Calculated properties

With DFT (PBEsol), we obtain for Si3Ge3N8 (R-3m) a static relative permittivity of 15. Calculations on BaSrScSbO6 (F-43m) with r2SCAN+D3(BJ) yield a static relative permittivity of 26. Calculations on PbB₂HfO₆ (R3̄, rhombohedral) with DFT (PBEsol) yield a static relative permittivity of 22. With DFT (r2SCAN), we obtain for LiHF₂ (R3̄m, rhombohedral) (remark: doubtful: two programs disagree under PBEsol) a static relative permittivity of 11.